chalcopyrite ZnGeAs2 in I-42d (on the r2SCAN structure) was studied in DD-RSH-CAM with spin-orbit coupling, where its calculated lowest direct bandgap equals 1.09 eV. In the lab, it shows a band gap of 1.15 eV (chalcopyrite, at Γ).

Within QSGW with the vertex, wolframite-type MgWO4 in P2/c (on the r2SCAN structure) is found to have a calculated lowest direct bandgap of 6.10 eV. Experimentally, MgWO4 (P2/c) has a band gap of 4.06 eV (wolframite, direct, optical absorption).

melilite-type dicalcium magnesium disilicate was studied in vdW-DF2, where its calculated lowest direct bandgap equals 4.83 eV.

Rb2TeI6 in Fm-3m was studied in AM05, where its calculated lowest direct bandgap equals 1.72 eV.